1. indium gallium zinc oxide [P2/m], F-F pair (Fᵢ–Fᵢ), Ga and Zn ordered in rows, charge -1, spin 1/2, about Cs symmetry, nucleus: O with 1 Ga at 1.97 Å and 3 In at 2.15 to 2.24 Å, 2.48 Å from the atom with the most spin, mean of 2 alike: HSE06 hybrid DFT (remark: this charge is never the stable one) atomic p spin population ρp (PAW sphere) 0.036 electrons